Calculated properties

When Li2MnSnS4 [Pna21] is calculated with r2SCAN, the largest spin magnetic moment in an atom-centered sphere is 4.20 μ_B, the average spin splitting in the highest 1 eV of occupied states is 0.005 eV, the average spin splitting in the lowest 1 eV of unoccupied states is 0.004 eV and the energy of the lowest competing magnetic order relative to the lowest altermagnetic order is -1.3 meV per magnetic atom.

When Co2(TeO3)F2 [No. 62] is calculated with r2SCAN+U, the largest spin magnetic moment in an atom-centered sphere is 2.62 μ_B, the average spin splitting in the highest 1 eV of occupied states is 0.014 eV, the average spin splitting in the lowest 1 eV of unoccupied states is 0.012 eV and the energy of the lowest competing magnetic order relative to the lowest altermagnetic order is 0.3 meV per magnetic atom.

When Nb5FeRu10B4 [P4/m] is calculated with r2SCAN, the largest spin magnetic moment in an atom-centered sphere is 3.32 μ_B.

We ran r2SCAN+rVV10 on TlAuPuTe3 [No. 63] and found that its largest spin magnetic moment in an atom-centered sphere is 4.69 μ_B and its energy of the lowest competing magnetic order relative to the lowest altermagnetic order is -14 meV per magnetic atom.

We ran r2SCAN+U+rVV10 on NH4VBr3 [No. 173] and found that its largest spin magnetic moment in an atom-centered sphere is 2.54 μ_B and its energy of the lowest competing magnetic order relative to the lowest altermagnetic order is -0.6 meV per magnetic atom.

When CeUPo4 [No. 44] is calculated with r2SCAN+rVV10, the largest spin magnetic moment in an atom-centered sphere is 2.53 μ_B.

We ran r2SCAN+U on MgCoSnO4 [No. 74] and found that its largest spin magnetic moment in an atom-centered sphere is 2.61 μ_B and its energy of the lowest competing magnetic order relative to the lowest altermagnetic order is -3.1 meV per magnetic atom.

We ran r2SCAN on Ag3IrBr2F6 [C2/m] and found that its largest spin magnetic moment in an atom-centered sphere is 0.71 μ_B.

We ran r2SCAN+U+rVV10 on Ni2I3Br [No. 12] and found that its largest spin magnetic moment in an atom-centered sphere is 1.55 μ_B.

When RbPuSbO6 [Imma] is calculated with r2SCAN, the largest spin magnetic moment in an atom-centered sphere is 2.03 μ_B, the average spin splitting in the highest 1 eV of occupied states is 0.018 eV, the average spin splitting in the lowest 1 eV of unoccupied states is 0.014 eV and the energy of the lowest competing magnetic order relative to the lowest altermagnetic order is 1.3 meV per magnetic atom.

We ran r2SCAN+rVV10 on Ba2MnGaS5 [No. 36] and found that its largest spin magnetic moment in an atom-centered sphere is 3.68 μ_B, its average spin splitting in the highest 1 eV of occupied states is 0.006 eV, its average spin splitting in the lowest 1 eV of unoccupied states is 0.00 eV and its energy of the lowest competing magnetic order relative to the lowest altermagnetic order is 0.6 meV per magnetic atom.

We ran r2SCAN+rVV10 on Cs2MnPo2 [No. 72] and found that its largest spin magnetic moment in an atom-centered sphere is 4.40 μ_B.